crystal, case, method, remark, result
a-InZnO (In:Zn = 5:1), "In atom (bonded to 5 O; 3.45 Å from the defect) at interstitial H (charge -1; as H on metal; nearest metals Zn at 1.7 Å, In at 2.2 Å, In at 2.4 Å, Zn at 3.1 Å and In at 3.1 Å)", r²SCAN, "such values missed their lab check, which had only other elements; a learned potential made the glass; usually not the lowest form at this charge; includes a lasting rearrangement of the glass", ¹¹⁵In quadrupolar coupling constant C_Q 187 MHz; asymmetry parameter of the nuclear quadrupole interaction 0.38
a-InGaO (In:Ga = 2:1), "In atom (bonded to 5 O; to 6 O without the defect; 3.67 Å from the defect) at an O vacancy holding one H (charge -1; as H on metal; the missing O was bonded to 2 In and 2 Ga; nearest metals In at 1.9 Å, Ga at 2.1 Å, In at 2.2 Å, Ga at 2.3 Å and Ga at 3.4 Å)", HSE06 on r2SCAN geometries, "such values missed their lab check, which had only other elements; a learned potential made the glass; it may ionize in a larger cell; metals trap two of the electrons, and in HSE06 such forms are almost never as stable as charge +1; includes a lasting rearrangement of the glass", ¹¹⁵In quadrupolar coupling constant C_Q 320 MHz
a-InZnO (In:Zn = 2:1), "In atom (bonded to 5 O; 3.07 Å from the defect) at interstitial H (charge -1; as H on metal; nearest metals Zn at 1.6 Å, Zn at 1.8 Å, Zn at 2.9 Å, In at 2.9 Å and In at 3.1 Å)", LAK on r2SCAN geometries, "such values missed their lab check, which had only other elements; a learned potential made the glass; usually not the lowest form at this charge", ¹¹⁵In quadrupolar coupling constant C_Q -237 MHz